Within LC-ωPBE-D3(BJ)/SMD//B3LYP-D4, the aqueous oxidation of the Si-Si bond of SiH(NH2)2-SiH3 (a cluster model of silicon-rich nitride) by HO2⁻ (with 3 extra water molecules treated explicitly, 1 mol L⁻¹ etchant, oxidation via a multistep mechanism) (remark: this method missed its lab check; the change with temperature is unreliable; probably overstates the barrier, as another protonated group would leave first) is found to have a common logarithm of the transition-state theory (TST) rate per bond per second in 1 molar etchant at 80 °C of 3.1.

Within r2SCAN+rVV10, the reaction Si-Si + NH3 → Si-NH2 + H-Si of one molecule with one Si-Si bond in amorphous hydrogenated silicon-rich nitride (SiN:H) with 13 atomic percent hydrogen (simulation cell Si52N56H16) (reactant complex, at a typical 2.34 Å Si–Si bond, attacked Si bonded to 3 N and 1 Si, leaving Si to 2 N and 2 Si at 98°, 118° and 121° to the bond) (remark: the glass is a bond-switching model; other bonds change too) is found to have a Bader charge on Si at the site of attack of 2.12 e, a Bader charge on the leaving Si atom of 1.67 e, a q_Bader(N of the molecule) of -1.40 e and an atoms-in-molecules (AIM) net charge of the transferred hydrogen of 0.47 e.

Within ωB97X-D3(BJ), gaseous WH(SiHF2)Cp2 is found to have a molecular dipole moment of 6.18 D.

Within ωB97M-V//ωB97X-D3(BJ), the vapor-phase conversion of NiCl2 into NiH(CH3O)Cl2 via CH3OH oxidative addition (remark: this method missed its lab check on transition metals' reaction enthalpies; a species has a lower, rearranged form; a species is a high-lying triplet, not what would really form) is found to have an enthalpy of reaction at 298 K of 224.6 kJ/mol, a free enthalpy of reaction ΔrG at 100 °C and 1 bar of 270.6 kJ/mol, a free enthalpy of reaction ΔrG at 200 °C and 1 bar of 283.3 kJ/mol, a free enthalpy of reaction ΔrG at 300 °C and 1 bar of 295.7 kJ/mol and a free enthalpy of reaction ΔrG at 400 °C and 1 bar of 307.9 kJ/mol.